Calculated properties

Task: estimate the r2SCAN meta-GGA result for Cu4LaPd8 in #139.
Answer: absorption of a small sphere in water (400 to 700 nm) 15 μm²/μm³ and absorption of a small sphere in water (700 to 1350 nm) 5.3 μm²/μm³

Task: estimate the r2SCAN meta-GGA result for Ni2ZnP2 in C2/m.
Answer: absorption of a small sphere in water (400 to 700 nm) 14 μm²/μm³ and absorption of a small sphere in water (700 to 1350 nm) 6.9 μm²/μm³

Q: What does r2SCAN meta-GGA give for Fe3Ge in #59?
A: The absorption of a small sphere in water (400 to 700 nm) is 17 μm²/μm³ and the absorption of a small sphere in water (700 to 1350 nm) is 5.5 μm²/μm³.

Q: What does r2SCAN meta-GGA give for Al2Sr2Zn in #12?
A: The absorption of a small sphere in water (400 to 700 nm) is 19 μm²/μm³ and the absorption of a small sphere in water (700 to 1350 nm) is 6.4 μm²/μm³.

Task: estimate the r2SCAN meta-GGA result for OSb3Zr5 in #193.
Answer: absorption of a small sphere in water (400 to 700 nm) 17 μm²/μm³ and absorption of a small sphere in water (700 to 1350 nm) 4.5 μm²/μm³

Q: What does r2SCAN meta-GGA give for FeCoIrAl in F-43m?
A: The absorption of a small sphere in water (400 to 700 nm) is 11 μm²/μm³ and the absorption of a small sphere in water (700 to 1350 nm) is 6.9 μm²/μm³.

Task: estimate the r2SCAN meta-GGA result for CsO6Po2 in #227.
Answer: absorption of a small sphere in water (400 to 700 nm) 8.3 μm²/μm³ and absorption of a small sphere in water (700 to 1350 nm) 21 μm²/μm³

Q: What does r2SCAN meta-GGA give for Ca2Y2Zn3 in #166?
A: The absorption of a small sphere in water (400 to 700 nm) is 24 μm²/μm³ and the absorption of a small sphere in water (700 to 1350 nm) is 8.4 μm²/μm³.

Q: What does r2SCAN meta-GGA give for AgAu2Ga in #123?
A: The absorption of a small sphere in water (400 to 700 nm) is 18 μm²/μm³ and the absorption of a small sphere in water (700 to 1350 nm) is 3.1 μm²/μm³.

Q: What does r2SCAN meta-GGA give for AuPd2Sn2 in #156?
A: The absorption of a small sphere in water (400 to 700 nm) is 18 μm²/μm³ and the absorption of a small sphere in water (700 to 1350 nm) is 4.4 μm²/μm³.

Q: What does r2SCAN meta-GGA give for L21 Au2InTi?
A: The absorption of a small sphere in water (400 to 700 nm) is 12 μm²/μm³ and the absorption of a small sphere in water (700 to 1350 nm) is 5.5 μm²/μm³.

Q: What does r2SCAN meta-GGA give for hcp indium metal?
A: The absorption of a small sphere in water (400 to 700 nm) is 2.7 μm²/μm³ and the absorption of a small sphere in water (700 to 1350 nm) is 0.75 μm²/μm³.

Q: What does r2SCAN meta-GGA give for Pt9Sb2Zn in #123?
A: The absorption of a small sphere in water (400 to 700 nm) is 8.1 μm²/μm³ and the absorption of a small sphere in water (700 to 1350 nm) is 2.2 μm²/μm³.

Q: What does r2SCAN meta-GGA give for Ir4MgSb3Sr2 in #115?
A: The absorption of a small sphere in water (400 to 700 nm) is 21 μm²/μm³ and the absorption of a small sphere in water (700 to 1350 nm) is 5.9 μm²/μm³.

Q: What does r2SCAN meta-GGA give for Na2Tl in C2221?
A: The absorption of a small sphere in water (400 to 700 nm) is 20 μm²/μm³ and the absorption of a small sphere in water (700 to 1350 nm) is 4.6 μm²/μm³.

Q: What does r2SCAN meta-GGA give for Mg2PtSc in #63?
A: The absorption of a small sphere in water (400 to 700 nm) is 24 μm²/μm³ and the absorption of a small sphere in water (700 to 1350 nm) is 5.8 μm²/μm³.

Task: estimate the r2SCAN meta-GGA result for In3Mg3Pt in #194.
Answer: absorption of a small sphere in water (400 to 700 nm) 9.7 μm²/μm³ and absorption of a small sphere in water (700 to 1350 nm) 3.0 μm²/μm³

Q: What does r2SCAN meta-GGA give for LaSnZr in #129?
A: The absorption of a small sphere in water (400 to 700 nm) is 15 μm²/μm³ and the absorption of a small sphere in water (700 to 1350 nm) is 5.0 μm²/μm³.

Task: estimate the r2SCAN meta-GGA result for Ti4PdPt in P4/mmm.
Answer: absorption of a small sphere in water (400 to 700 nm) 15 μm²/μm³ and absorption of a small sphere in water (700 to 1350 nm) 4.1 μm²/μm³

Q: What does r2SCAN meta-GGA give for Ag2Sn2Sr in #129?
A: The absorption of a small sphere in water (400 to 700 nm) is 25 μm²/μm³ and the absorption of a small sphere in water (700 to 1350 nm) is 5.7 μm²/μm³.

Q: What does r2SCAN meta-GGA give for CaGe2Pd in #71?
A: The absorption of a small sphere in water (400 to 700 nm) is 19 μm²/μm³ and the absorption of a small sphere in water (700 to 1350 nm) is 6.0 μm²/μm³.

Q: What does r2SCAN meta-GGA give for ordered MoAs0.5P1.5 in #8?
A: The absorption of a small sphere in water (400 to 700 nm) is 6.7 μm²/μm³ and the absorption of a small sphere in water (700 to 1350 nm) is 2.1 μm²/μm³.

Q: What does r2SCAN meta-GGA give for AuGa10La2 in #139?
A: The absorption of a small sphere in water (400 to 700 nm) is 10 μm²/μm³ and the absorption of a small sphere in water (700 to 1350 nm) is 3.6 μm²/μm³.

Q: What does r2SCAN meta-GGA give for ordered NiIn0.5Al0.5 in #194?
A: The absorption of a small sphere in water (400 to 700 nm) is 18 μm²/μm³ and the absorption of a small sphere in water (700 to 1350 nm) is 9.7 μm²/μm³.